Computed values

1. Si2SeS (space group P21/m, No. 11): HSE06 with spin-orbit coupling HSE06 band gap reduction due to spin-orbit coupling 0.00 eV